Computed values

Task: estimate the r2SCAN+D4 result for the NaAg2Cl3(100) surface [I4/mmm, no. 139] (slab thickness = 3.9 Å).
Answer: surface formation energy 0.41 J m-2

Task: estimate the r2SCAN result for AuCuIn4 [P4/mmm, no. 123].
Answer: a-axis lattice constant 4.519 Å, lattice parameter c 6.524 Å, theoretical density 8.973 g/cm³, nearest-neighbor distance averaged over all atoms 2.751 Å and average distance from Au to its 8 nearest neighbors 2.842 Å

Task: estimate the vdW-DF-C09 result for Sc6SiGe2Br6 [C2/m, no. 12] (remark: doubtful: it includes the strain energy of another functional's geometry).
Answer: mixing enthalpy with respect to R-3m Sc2GeBr2 and R-3m Sc2SiBr2 0.337 meV/atom

Q: What does vdW-DF3-opt1 give for stannite CZTS (remark: doubtful)?
A: The calculated widest gap in the density of states around EF is 0.286 eV.

Task: estimate the PET-OMat-S (machine-learned potential) result for KNaTeBr6 [P312, no. 149].
Answer: bulk modulus K 9 GPa

Task: estimate the BLYP result for LaAg3Al2 [P6/mmm, no. 191].
Answer: average DOS within approximately ±0.4 eV of the Fermi level 0.589 states/eV per atom

Q: What does HSE06 give for a neutral Ga monovacancy (site 3 of 5) in InGa5N5Sb [P3m1, no. 156] (36-site supercell)?
A: The average DOS within approximately ±0.4 eV of the Fermi level is 0.233 states/eV per atom.

Q: What does LDA give for AuAl [P4/nmm, no. 129]?
A: The average DOS within approximately ±0.2 eV of the Fermi level is 0.280 states/eV per atom and the Fermi-surface average of vF is 8.163 10⁵ m/s.

Task: estimate the HSE06 result for a neutral Ti vacancy (13-fold site) in Ti3Ni4Si4 [C2/m] (33-atom cell).
Answer: calculated E_LUMO − E_HOMO 0.000 eV

Q: What does PBEsol give for Co4Al3Ga5 [P-43m]?
A: The average DOS within approximately ±0.4 eV of the Fermi level is 0.609 states/eV per atom and the mixing enthalpy with respect to Fm-3m CoAl2 and Fm-3m CoGa2 is -10.13 meV/atom.

Q: What does r2SCAN+rVV10 give for Al replacing Zn (site 3 of 4) in MgZn2O3 [Amm2, no. 38] (on 1 of 8 sublattice sites)?
A: The substitution energy E_sub is -2.09 eV.

Task: estimate the MACE-MPA-0 (machine-learned potential) result for a neutral N interstitial in Ca3AsP2 [P-62m] (36-atom cell, from the pure elements).
Answer: formation energy 0.07 eV

Q: What does rVV10 give for Bi2Sb4STe8 [Cm, no. 8]?
A: The calculated band gap is 0.00 eV.

Task: estimate the PBEsol result for the neutral H interstitial in Cs2ZnF5 [P4/mmm, no. 123] (32-site supercell) (remark: doubtful: the average over energy may be far from the value at the Fermi level itself, and can even change the other way).
Answer: average DOS within approximately ±0.4 eV of the Fermi level 0.552 states/eV per atom

Q: What does PBEsol give for the RuCoCu(10-10) surface [P-3m1, no. 164] (slab thickness = 8.9 Å)?
A: The nearest-neighbor distance averaged over all atoms is 2.443 Å, the separation of the film's two opposite outermost atomic planes is 7.883 Å and the closest atom–atom distance is 2.302 Å.

Task: estimate the r2SCAN result for a neutral vanadium monovacancy (site 1 of 2) in V3W5 [P4/mmm, no. 123] (32-site supercell).
Answer: mean radial displacement of the defect's first coordination shell (positive outward) -0.035 Å and maximum host-atom displacement 0.037 Å